DFT results

compound; space group; system; method; remark; transverse orbital magnetoresistance ratio averaged over three axes for field times mean free path of 100 T nm [%]; transverse orbital magnetoresistance ratio averaged over three axes for field times mean free path of 1000 T nm [%]; ordinary (orbital) longitudinal magnetoresistance averaged over three axes at a field–mean-free-path product of 100 T nm [%]; ordinary (orbital) longitudinal magnetoresistance averaged over three axes at a field–mean-free-path product of 1000 T nm [%]
HfNi3; R-3m; r2SCAN structure; PBEsol + Boltzmann transport with a constant mean free path; not checked against measurements; 1.1; 41; 0.43; 12
LuAu3; No. 59; at the r2SCAN equilibrium geometry, lattice constants ordered a < c < b; HSE06 + Boltzmann transport with a constant mean free path; not checked against measurements; 2.9; 63; 1.3; 18
CaZn2Al2; I4/mmm; r2SCAN structure; LAK + Boltzmann transport with a constant mean free path; not checked against measurements; 1.2; 32; 0.64; 13
Ni2Ga3; P-3m1; r2SCAN structure; LAK + Boltzmann transport with a constant mean free path; not checked against measurements; 0.78; 22; 0.37; 6.7
LaCuSb2; No. 129; r2SCAN-optimized geometry; LAK + Boltzmann transport with a constant mean free path; "not checked against measurements; without dispersion, so weakly bound layers or chains may lie too far apart"; 1.9; 64; 1.0; 20
half-Heusler MgCuSn; -; r2SCAN-optimized geometry; r2SCAN + Boltzmann transport with a constant mean free path; not checked against measurements; 0.81; 23; 0.89; 19
Sc3Cu4Si4; No. 71; r2SCAN-optimized geometry with lattice parameters a < b < c; HSE06 + Boltzmann transport with a constant mean free path; not checked against measurements; 1.1; 31; 0.38; 6.3
CrB-type NbB; -; geometry optimized at the r²SCAN level, axis convention c < a < b; r2SCAN + spin-orbit coupling + Boltzmann transport with a constant mean free path; not checked against measurements; 1.3; 49; 0.80; 27
LaRhGe2; No. 63; geometry optimized at the r²SCAN level, axis convention c < a < b; r2SCAN + Boltzmann transport with a constant mean free path; not checked against measurements; 2.2; 46; 0.93; 21
NiBi2; No. 12; r2SCAN-optimized geometry with lattice parameters b < c < a; LAK + Boltzmann transport with a constant mean free path; not checked against measurements; 2.0; 58; 1.1; 26
TiIrSi; No. 62; r2SCAN-relaxed structure, b < a < c; r2SCAN + Boltzmann transport with a constant mean free path; not checked against measurements; 1.0; 38; 0.68; 20
ZrAl3-type Pd3Tl; I4/mmm; r2SCAN structure; r2SCAN + Boltzmann transport with a constant mean free path; not checked against measurements; 3.4; 100; 2.2; 61